CaZn4Cu [Cmmm] / DFT-LDA (remark: doubtful) / mixing energy relative to CaCu5 and CaZn5 in the P6/mmm structure: -18.94 meV per atom